Computed values

We ran DFT-PBEsol on Hf substituting for La (16-fold site) in La3Ir7Pt2 (space group C2/m) (1 in 9) and found that its substitutional energy is 0.10 eV.
We ran DFT-PBEsol on a Ta atom occupying a Ti lattice site in a sheet of TiPtSe₄ (substituted fraction x = 1/6) and found that its substitutional energy is 1.23 eV.
When a Ge atom occupying a Sb lattice site in Ti₂PSb (space group P6₃/mmc) (substituted fraction x = 1/8) is calculated with PET-OMat-S (machine-learned potential), the substitutional energy is 0.23 eV.
We ran MACE-MPA-0 (machine-learned potential) on a Sb atom occupying a vanadium lattice site in L12 VIr₃ (substituted fraction x = 1/8) and found that its substitutional energy is 2.50 eV.
When Hf substituting for Sr (11-fold site) in Sr6PtBi2 (space group P-62m) (1 in 18) is calculated with r²SCAN+D3(BJ)-ATM, the substitutional energy is 2.62 eV.
When Sb substituting for Se (site 2 of 3) in InGa3TeSe3 (space group P3m1) (1 in 12) is calculated with rVV10, the substitutional energy is 1.33 eV.
We ran HSE06+D3(BJ) on P substituting for S (next to 3 W) in W3VS6Se2 (space group Imm2) (1 in 12) (remark: doubtful: it includes the strain energy of another functional's geometry) and found that its substitutional energy is 2.27 eV.
We ran SevenNet-l3i5 (machine-learned potential) on Ta substituting for Sr in rock-salt SrO (space group Fm-3m) (1 in 16) and found that its substitutional energy is 4.69 eV.
We ran DFT-r2SCAN on Y substituting for Zr in Zr3Ta2Ge3 (space group P63/mcm) (1 in 12) and found that its substitutional energy is 0.14 eV.
When a Br atom occupying a S lattice site (site 5 of 5) in Zr₄S₅SeTe₂ (space group Pm) (substituted fraction x = 1/15) is calculated with PET-OMAD-S (machine-learned potential) (remark: doubtful: it includes the strain energy of another functional's geometry), the substitutional energy is -0.18 eV.
When S substituting for As in zinc-blende InAs (space group F-43m) (1 in 16) is calculated with DFT (LDA) (remark: doubtful: it includes the strain energy of another functional's geometry), the substitutional energy is -0.43 eV.
We ran optB86b-vdW on a Hf atom occupying a vanadium lattice site in TaV₂Ge₆ (space group C222) (substituted fraction x = 1/8) (remark: doubtful: it includes the strain energy of another functional's geometry) and found that its substitutional energy is -0.82 eV.